When S solute atom in the Σ7 (321)/[-111] symmetric tilt GB in face-centred cubic Rh (solute at the most compressed Rh site of the GB, 1 atom per 0.81 nm²) is calculated with r2SCAN meta-GGA (remark: this method missed its lab check), the segregation energy ΔE_seg from a bulk Rh substitutional site (negative if bound) is -0.16 eV. We ran PBE0-D3(BJ)//ωB97X-D3(BJ) on the gas-phase dissociative ionization e⁻ + InEt2 → InEt + C2H5⁺ + 2 e⁻ (remark: not checked against measurements) and found that its thermochemical threshold at 0 K is 9.09 eV. When an O atom (neighbours Zn at 1.88 Å (which has 3 O), In at 2.10 Å (5 O), In at 2.17 Å (4 O); 4.32 Å from the defect) at an O vacancy holding one H (charge 0; as H on metal; the missing O was bonded to 1 In, 1 Ga and 1 Zn; nearest metals Zn at 1.7 Å, In at 2.0 Å, Ga at 2.4 Å, Ga at 3.4 Å and Ga at 3.6 Å) in a-InGaZnO4 (cooling rate 3 K/ps) is calculated with LAK on r²SCAN geometries (remark: a learned potential made the glass; this form is never the stable one in HSE06), the s-orbital spin population in the atom's PAW sphere is 0.008 electrons and the atomic p spin population (PAW sphere) is 0.076 electrons. When the gas-phase dissociative ionization e⁻ + acnac → CH3C(O)CHC(CH3)NCH2⁺ + H + 2 e⁻ (parent molecule: the neutral radical of the 4-methylamino-3-penten-2-onato ligand) is calculated with PBE0-D3(BJ)//ωB97X-D3(BJ) (remark: not checked against measurements), the thermochemical threshold at 0 K is 9.91 eV. When the band of the bend of OH bonded to Si (2 modes per cell) at the reacting site after the step O-H* + SiMe3(NMe2) → O-SiMe3* + HNMe2 on 4H-SiC(0001) passivated with one OH group per surface silicon (1.0 nm² surface cell) is calculated with DFT (PBEsol) (remark: an idealized termination; the product may have lower forms), the intensity-weighted ⟨ν̃_harm⟩ is 907 cm⁻¹. When an O vacancy in amorphous Ga-Zn oxide (Ga:Zn = 1:2) (mean over sites) is calculated with DD-PBE0 (remark: a learned potential made the glass; not checked against measurements), the (2+/0) thermodynamic transition level below the conduction band edge is 0.76 eV, the E_CBM − ε(+2/0), with any energy-lowering hop made in each charge state is 0.64 eV and the +2/0 transition level below the conduction band, with both charges kept at one site is 0.93 eV. When an adlayer of cod on Pt(111) (1.69 nm² cell, cod: 1,5-cyclooctadiene) is calculated with rev-vdW-DF2 (remark: not checked against measurements), the coverage-averaged adsorption energy at 0.6/nm², per adsorbate, negative when stable is -2.30 eV, the coverage-averaged adsorption energy at 1.2/nm², per adsorbate, negative when stable is -2.19 eV, the coverage-averaged adsorption energy at 1.8/nm², per adsorbate, negative when stable is -2.13 eV and the coverage-averaged adsorption energy at 3.0/nm², per adsorbate, negative when stable is -1.91 eV. We ran rev-vdW-DF2 on α-MoSi2 (I4/mmm) and found that its minimum Mo-Mo distance is 3.215 Å, its shortest Mo-Si interatomic distance is 2.616 Å and its minimum Si-Si distance is 2.590 Å. We ran HSE06 on r²SCAN+rVV10 geometries on Al substituting for Zn at the 180° domain wall on (21-30) in wurtzite ZnO (kinked IDB*, kink spacing 2½ cells, migrating by kink motion, charge state +1, one defect per 89 Å² of wall) (remark: not checked against measurements; uncorrected for its images' field, which can attract the wall) and found that its binding energy of the defect to the domain wall, positive for attraction is 0.115 eV and its magnitude of the energy change of the defect from one domain to the other is 0.002 eV. When HfCl4 adsorbed on a full inhibitor layer of 1,2-ethanedithiol (bound by ethanedithiol + NH2* → C2H5S2* + NH3; 3.4 per nm²), less one molecule per cell, on amorphous Si3N4 with surface densities of 4.3 NH2 and 4.3 NH per nm² (surface cell area 1.16 nm²) is calculated with r²SCAN+rVV10 (remark: not checked against measurements; one patch of a glass that a learned potential made; the reference layer relaxed to a lower form; the slab has a lower form), the molecular adsorption energy, E(surface + molecule) − E(surface) − E(molecule) is -1.23 eV. We ran scalar-relativistic r²SCAN on an isolated neutral Sn–I atom pair (lowest state identified, atoms colliding head-on, vs. initial relative kinetic energy) (remark: not checked against measurements) and found that its distance of closest approach at 1000 eV is 0.739 Å and its distance of closest approach at 3000 eV is 0.532 Å. We ran B2GP-PLYP-D3(BJ)//ωB97X-D3(BJ) on the gas-phase dissociative electron attachment e⁻ + GaCl3(NCMe) → GaCl2(NCMe)⁻ (as loosely held pieces) + Cl (NCMe: acetonitrile) (remark: not checked against measurements) and found that its thermochemical threshold at 0 K is 1.49 eV. We ran r²SCAN+rVV10 on the reaction BH3(g) → BH2* + H* (dissociative adsorption) at two neighbouring atoms of a step's edge (bare Si and bare Si) on otherwise H-covered Si(001)-2×1 with unrebonded SB steps (4.73 nm² cell) (remark: the saddle may be that of another motion) and found that its R(B-Si) in the transition-state geometry, new bond is 1.99 Å, its R(H-Si) in the transition-state geometry, new bond is 3.32 Å, its d(B–H) at the TS (bond cleaved) is 1.23 Å and its lower limit of the transition-state imaginary frequency is 103 cm⁻¹. We ran HSE06 hybrid DFT on interstitial Na (Na_{i}) in ferroelectric orthorhombic HfO2 (chemical potentials referenced to the elemental phases) (remark: a lower state may be missing; not checked against measurements) and found that its defect formation energy at mid-gap is 2.58 eV, its most stable charge state with the Fermi level at midgap is 1 e and its formation energy at the VBM for charge state +1 is -0.46 eV. When the gas-phase dissociation ZrCl3(NEt2)⁺ → ZrCl2(NEt2) + Cl⁺ is calculated with ωB97M-V//ωB97X-D3(BJ) (remark: not checked against measurements), the ΔE of dissociation at 0 K is 9.67 eV. We ran r²SCAN+rVV10 on an isolated Al2O3(001) slab of 6 cation layers built from the θ phase (C2/m) (indexed using lattice parameters 11.8, 2.9 and 5.6 Å, 2×1 simulation cell, 1 H2O per 34 Å² added to each of the two surfaces) (remark: not checked against measurements) and found that its E − E(bulk R-3c corundum + free H2O) at 0 K is 248.6 meV per cation and its energy of the crystal that it was cut from relative to the bulk α (corundum, R-3c) phase is 76.9 meV per cation. When gaseous Mn(MeCp)(CO)⁻ (anion of: carbonyl(methylcyclopentadienyl)manganese) is calculated with ωB97M-V//ωB97X-D3(BJ) (remark: spin-contaminated), the ground state multiplicity M is 4. When an O atom (bonded to 1 In and 2 Zn; 3.93 Å from the defect) at an O vacancy holding two H (charge 0; as two H on metals; the missing O was bonded to 4 In; nearest metals In at 1.9 Å, In at 2.2 Å, In at 2.4 Å, In at 2.4 Å and Ga at 3.4 Å) in amorphous In-Ga-Zn-O (In:Ga:Zn = 3:1:2) is calculated with r2SCAN meta-GGA (remark: not checked against measurements; a learned potential made the glass; with the core hole its sign may differ), the initial-state O 1s core-level binding energy shift relative to the O average in the defect-free film is 0.02 eV and the defect-induced initial-state shift in the O 1s binding energy of the same atom is -0.02 eV. We ran r²SCAN on r²SCAN+rVV10 geometries on a Cl atom (bonded to Ti) of intact adsorbed TiCl4 on pristine NiSi(010) in the Pnma setting with b as the smallest lattice parameter (adsorbed at an areal density of 0.89/nm²) (remark: the thin slab distorts; the surface is metastable, as it has a lower form; may be in another magnetic state; at best metastable, as a reacted form is lower) and found that its Bader charge on Cl in the ground state is -0.53 e, its QTAIM charge of Cl in the presence of the core hole, including the hole's charge is 0.02 e and its core-hole-induced increase in the adsorbate's Bader electron count (overestimates CT) is 0.78. When the reaction CH3C(CH)NCCH* → CH3C(C)NCCH* + H* on Co/Si-terminated CoSi(100) is calculated with rev-vdW-DF2, the transition-state C–H bond length for the bond being broken is 1.72 Å, the transition-state imaginary-mode wavenumber with immobile slab atoms, sign dropped is 598 cm⁻¹, the Bader charge on the adsorbate in the transition state (net) is -1.82 e and the change in forward activation energy on including zero-point energy is -0.17 eV. We ran r²SCAN + T-matrix and Boltzmann transport on a substitutional Sn impurity at the Al site (SnAl) in zinc-blende AlP (F-43m) (charge state +1, free-carrier scattering neglected, defect concentration 1 × 10²⁰ cm⁻³) (remark: this method missed its lab check on dopants that give free carriers; the defect's scattering is probably a little low) and found that its κL (300 K, boundary MFP 20 nm) is 11.3 W m⁻¹ K⁻¹, its κL (300 K, boundary MFP 100 nm) is 22.0 W m⁻¹ K⁻¹ and its κL (300 K, boundary MFP 1000 nm) is 33.5 W m⁻¹ K⁻¹. We ran ωB97X-D3(BJ) on gaseous Rh(hfac)(C2H4)⁺ (doublet, cation of: (ethylene)(hexafluoroacetylacetonato)rhodium) and found that its shortest centre–ligand Rh–O bond distance is 1.933 Å, its maximum centre-to-ligand Rh–O distance is 1.970 Å, its Rh–C distance (center to ligand) is 2.230 Å, its smallest C2H4-Rh-O angle is 89 degrees, its largest C2H4-Rh-O angle is 177 degrees and its O–Rh–O angle is 94 deg. We ran rev-vdW-DF2 on an Hf atom at an interstitial site inside a suspended 1T-HfS2 monolayer (remark: such values missed their lab check) and found that its (2+/+) thermodynamic transition level above the valence band edge is 0.70 eV, its (2+/+) thermodynamic transition level below the conduction band edge is 0.52 eV and its (+2/+1) charge transition level relative to the vacuum level is -5.82 eV. We ran HSE06 hybrid DFT on P on O's site in MgO (Fm-3m) (charge 0, spin 1/2, about D3d symmetry, nucleus: O with 6 Mg at 2.06 to 2.15 Å, 3.08 Å from the atom with the most spin, mean of 6 alike) and found that its ¹⁷O HFC principal value Aii (lowest in magnitude) is 2.14 MHz, its ¹⁷O A-tensor eigenvalue of intermediate magnitude is 2.33 MHz, its ¹⁷O A-tensor eigenvalue of largest magnitude is 2.35 MHz and its core correction A1c to the ¹⁷O Fermi-contact hyperfine coupling is -0.17 MHz. We ran RPBE//rev-vdW-DF2 on CH3NH* → CH3* + NH* on Ru/Si-terminated RuSi(110) with the CsCl structure and found that its ETS − EIS, with the adsorbed reactant as initial state is 1.93 eV. When the reaction Si-H + H2 → Si-H + H2 of one molecule with one Si-H bond in a-SiC:H with 42 at.% H (modeled as Si40C44H60) (single site chosen for low TS energy, bond length: 1.49 Å, attacked Si coordination: 1 H + 3 C, leaving H coordination: 1 Si) is calculated with r²SCAN+rVV10 (remark: the glass is a bond-switching model; an exchange, so it measures only a rearrangement of the glass), the zero-point contribution to the reaction energy (referenced to the isolated molecule and the empty glass, by-product in the gas phase) is 0.00 eV. When gaseous AsH2 is calculated with PBE0-D3(BJ), the d_As-H (central atom-ligand bond) is 1.523 Å, the IAO atomic charge at the As center is 0.02 e and the QTAIM atomic charge q(As) at the central atom is 0.55 e. We ran PBE0-D3(BJ)//ωB97X-D3(BJ) on the gas-phase dissociative electron attachment e⁻ + n-C3F7I → C2F5 + CF2I⁻ (parent molecule: heptafluoro-1-iodopropane) (remark: not checked against measurements) and found that its thermochemical threshold at 0 K is 1.16 eV. We ran r²SCAN+rVV10 on tricarbonyl(trimethylenemethane)ruthenium adsorbed on a full inhibitor layer of butanoic acid (bound by nPrCOOH + OH* → C4H7O2* + H2O; 3.4 per nm²), less one molecule per cell, on amorphous SiO2 with 4.1×10¹⁴ OH/cm² (surface cell area 1.45 nm²) (remark: not checked against measurements; one patch of a glass that a learned potential made; the slab has a lower form) and found that its molecular adsorption energy, E(surface + molecule) − E(surface) − E(molecule) is -0.63 eV. We ran rev-vdW-DF2 on SiH4 on the Si-terminated (10-12) surface of TaSi2 (remark: this method missed its lab check; some starts fell apart, so it may be short-lived) and found that its ΔE_ads (negative for stable adsorption) is -0.81 eV. We ran one-shot HSE06 on r²SCAN+rVV10 orbitals and geometries on an unsupported (111) nanosheet comprising 5 cationic layers of orthorhombic Pca21-Hf0.5Zr0.5O2 ([001] polar axis, alternating Hf/Zr cation planes, F⁻ adsorption on the positive face and F-for-O substitution on the negative face, 3 of each per 91 Å² (1×2) cell) (remark: not checked against measurements; the k-mesh can miss a band edge) and found that its ionization energy I at the face with positive polarization charge is 7.76 eV, its IE of the P⁻ face is 7.16 eV, its depth of the conduction band minimum below the vacuum level of the positive polar face is 2.54 eV, its electron affinity (EA) on the face with negative polarisation charge is 1.95 eV and its calculated band gap (counting any surface states) is 5.21 eV. When gaseous CFCl2I (name: dichlorofluoroiodomethane) is calculated with ωB97M-V//ωB97X-D3(BJ), the cation relaxation energy (E_relaxed − E_neutral geometry) is -0.19 eV and the anion relaxation energy (E_relaxed − E_neutral geometry) is -1.11 eV.